1. free-standing ZrO2 slab (parent phase: non-polar orthorhombic Pbcn, orientation: (101), cation layers: 12), indexed on a 5.0 × 5.6 × 5.2 Å cell, bare: one-shot HSE06 on r²SCAN+rVV10 orbitals and geometries (remark: not checked against measurements; the Pbcn crystal isn't quite a minimum; the film left that phase as it relaxed, and what it became depends on the search) surface excess energy per unit area relative to the parent crystal, averaged over both sides 1.109 J m-2, relative energy ΔE referenced to monoclinic P21/c bulk 342.4 meV per cation
2. unsupported r-HfO2(111) film (R3, 4 cation layers), indexed on a 5.1 × 5.1 × 5.1 Å cell, bare, faces named by its polarization as cut: PBEsol on r²SCAN+rVV10 geometries (remark: not checked against measurements; the film left that phase as it relaxed, and what it became depends on the search) surface excess energy per unit area relative to the parent crystal, averaged over both sides 1.002 J m-2, relative energy ΔE referenced to monoclinic P21/c bulk 536.8 meV per cation, vacuum level difference between the polar faces (positive minus negative) -1.64 eV